DFT results

With r2SCAN+rVV10, we obtain for MnP-type PtSi(111) with an Ir(001) overlayer (remark: this method failed its lab check) an ideal work of separation (W_sep) of 4.24 J/m², a work of adhesion (capped at twice the metal surface energy) of 4.24 J/m² and an equilibrium contact angle of 79 deg.

Calculations on P-3m1 CaMg2As2(10-11) on Cmcm InPO4(010) with r2SCAN+rVV10 yield a separation work of 1.00 J/m², a minimum interfacial distance of 1.94 Å and an interface dipole of -2.25 eV.

Calculations on YOF(0001) grown on TiO₂(110) [P4₂/mnm] with r2SCAN+rVV10 yield a separation work of 0.73 J/m², a minimum interfacial distance of 1.93 Å and an interface dipole of -0.91 eV.

With r2SCAN+rVV10, we obtain for Tc(0001) grown on Fe₃Al(111) a separation work of 4.17 J/m², a minimum interfacial distance of 2.37 Å and a contact potential difference Φ(Tc) − Φ(Fe₃Al) of 1.07 eV.